{"compound": "InGaZnO4 in the amorphous phase", "system": "O atom (bonded to 2 In, 1 Ga and 1 Zn; 3.17 Å from the defect) at an O vacancy holding one H (charge -1; as H on metal; the missing O was bonded to 1 In, 1 Ga and 1 Zn; nearest metals In at 1.9 Å, Ga at 2.1 Å, Zn at 2.1 Å, Ga at 2.8 Å and Ga at 3.2 Å)", "method": "r²SCAN", "remark": "not checked against measurements; a learned potential made the glass; it may ionize in a larger cell; metals trap two of the electrons, and in HSE06 such forms are almost never as stable as charge +1; without the cell's charged background, about 0.2 eV higher per unit of positive charge; with the core hole its sign may differ", "initial-state O 1s core-level shift (CLS) from the mean O binding energy in the defect-free film [eV]": -0.13, "O 1s binding energy shift in the initial-state approximation, relative to the same atom without the defect [eV]": -0.03}
{"compound": "α-cristobalite SiO2(101) slab with single (Q3) silanols at a coverage of 4.9 nm⁻²", "system": "surface O atom (bonded to Si, and to B of the adsorbate; 0.3 Å below the adsorbate-free surface's top heavy atom) beside the adsorbed product of the step O-BCl2* + H2O → O-BCl(OH)* + HCl (earlier: BCl3 binds at O-H and loses Cl as HCl), at a coverage of 0.61/nm²", "method": "r2SCAN+rVV10", "remark": "the product may have lower forms", "r(O-Si) [Å]": 1.61, "bond length between surface O and adsorbate B [Å]": 1.34}
{"compound": "HfO2(-111) (monoclinic, hydroxylated, 2.3 terminal OH nm⁻² + 2.3 bridging OH nm⁻²)", "system": "C atom (bonded to 3 H and O) of intact adsorbed MeOH, at a coverage of 0.76/nm²", "method": "r2SCAN ΔSCF on r2SCAN+rVV10 geometries", "remark": "its lab check passed, but had no case like this", "EB(C 1s) (adsorbate-free surface E_vac = 0, calibrated to one experimental line) [eV]": 291.58}
{"compound": "Si(001)-(2×1) slab with the remaining surface sites passivated by hydrogen", "system": "band of the symmetric Si-H stretch of SiH2 bonded to Cl and Ge (one mode per cell) at the reacting site after the step SiH2Cl2(g) → SiH2Cl* + Cl* (at the two atoms of one dimer (bare Si and bare Ge)), 2.4 nm² surface cell", "method": "r2SCAN+rVV10", "remark": "the product may have lower forms", "avg. bond length (stretching bonds) [Å]": 1.484, "longitudinal Cartesian force constant between the bonded atoms [eV/Å²]": 16.8}
{"compound": "reaction Mo(EtCp)2* + O* → Mo(EtCp)* + cyclo[C(CH2CH3)(O)CHCHCHCH]* on Mo(110)", "method": "rev-vdW-DF2", "remark": "the saddle is only one stage's, and another may be higher; a lower path, on which other bonds change too, may exist; DFT didn't follow the whole path", "Mo-C separation at the saddle point for the dissociating bond [Å]": 2.85, "C-O bond length in the transition state (forming bond) [Å]": 1.49, "abs(ν_imag) at the TS, rigid slab [cm^-1]": 92, "Bader charge on the adsorbate in the transition state (net) [e]": -1.59, "ΔZPE‡ (forward) [eV]": 0.08}
{"compound": "amorphous InGaZnO_x (In/Ga/Zn molar ratio 1/4/1)", "system": "O atom (bonded to 3 Ga; 3.18 Å from the defect) at interstitial H (charge +1; as a hydroxyl; nearest metals Ga at 2.5 Å, Ga at 2.5 Å, Ga at 2.7 Å, Ga at 2.7 Å and Ga at 2.8 Å)", "method": "HSE06 on r2SCAN geometries", "remark": "such values missed their lab check; a learned potential made the glass", "¹⁷O quadrupole coupling constant (C_Q) [MHz]": 6.05}
{"compound": "Ru(10-15) surface with a 2,4-pentanedionate adlayer", "system": "1.69 nm² cell, acac: acetylacetonate", "method": "rev-vdW-DF2", "remark": "a forced packing, past saturation", "work function at an adsorbate density of 4.7 nm⁻² [eV]": 3.33, "mean Bader charge per adsorbate at 4.7 per nm² [e]": -0.64}